| crystal | space group | system | theory | result |
|---|---|---|---|---|
| monoclinic Y<sub>2</sub>SbSe | C2/m, monoclinic | - | DFT (PBEsol) | density of states N(E) averaged over approximately E<sub>F</sub> ± 0.4 eV 0.380 states/eV per atom; highest Gamma-point phonon wavenumber of the calculated cell 195.4 cm⁻¹ |
| rhombohedral MgZnS<sub>2</sub> | R3m, rhombohedral | - | M11-L | calculated direct band gap 2.423 eV |
| tetragonal NbRuNiAl | P4mm, tetragonal | - | MACE-MPA-0 (machine-learned potential) | Voigt–Reuss–Hill shear modulus 58.75 GPa; Young's modulus (Voigt–Reuss–Hill average) 160.1 GPa; stiffness matrix element C11 290.3 GPa; stiffness matrix element C12 123.4 GPa; stiffness matrix element C13 175.4 GPa; stiffness matrix element C33 214.7 GPa |
| Sn2GeSi2 | R-3m | +1.6% biaxial strain in the (0001) plane | PET-MAD-S 1.6 (machine-learned potential) | lowest zone-center optical phonon frequency (negative if imaginary) 33.00 cm⁻¹ |